First-principles data

| Crystal | Space group | Case | Method | Result |
|---|---|---|---|---|
| YLuAu6 | Pmm2, orthorhombic | uniaxial strain ε = +0.75% along [001] | r2SCAN+SOC | near-Fermi-level density of states (DOS, window half-width ≈ 0.2 eV) 0.326 states/eV per atom; strain energy Es 0.388 meV/atom; uniaxial stress (tension positive) 0.826 GPa |
| YZnPb | P63/mmc | -0.75% biaxial strain in the (11-20) plane | PET-MAD-S 1.6 (machine-learned potential) | average volume per atom 23.7 A^3/atom |
| Al2SnI6 | R3 | - | SCAN+rVV10 | formation energy per atom -0.81 eV atom⁻¹ |
| NiHgC6N6 | Fm-3m, cubic | - | PBEsol | C44 3.92 GPa; ν_VRH 0.445; polycrystalline P-wave velocity 5.040 km s⁻¹; polycrystalline transverse sound velocity 1.583 km s⁻¹; elastic-constant Debye temperature TD 191.1 K |
| CaSc2CSn | P4/mmm, tetragonal | - | r²SCAN | density 4.232 g cm⁻³; nearest-neighbor distance averaged over all atoms 2.510 Å; a 4.583 Å; lattice parameter c 4.871 Å; average Ca-site bond length (2 nearest neighbors) 2.436 Å |
| FeCo4Pt | F-43m, cubic | at the lattice parameters of NbCo4Pt | PBEsol | near-Fermi-level density of states (DOS, window half-width ≈ 0.2 eV) 1.324 states/eV per atom; electron spin polarization in an energy window around EF -79.32 %; G_Hill 72.55 GPa; E_Hill 193.1 GPa; C11 275.6 GPa; C12 148.0 GPa |
| CoCuAl2 | I4/mmm, tetragonal | uniaxial strain ε = +2% along [110] | PET-OMAD-S (machine-learned potential) | average volume per atom 12.0 A^3/atom |
| AlB2N3 | Cm | - | GLLB-SC | conduction-band effective mass 1.08 mₑ |
| SnSb2O6 | P-31m, trigonal | - | PBEsol | elastic-constant Debye temperature TD 373.6 K |
| Rb3TaSe4 | I-43m, cubic | - | optB86b-vdW | conduction-band effective mass 0.88 mₑ |
| TiNb4C4 | I4/m, tetragonal | uniaxial strain ε = -1% along [110] | PET-MAD-S 1.6 (machine-learned potential) | average volume per atom 12.2 A^3/atom |
| AlB4N5 | I-4, tetragonal | uniaxial strain ε = +1.5% along [001] | r²SCAN | average volume per atom 6.8 A^3/atom |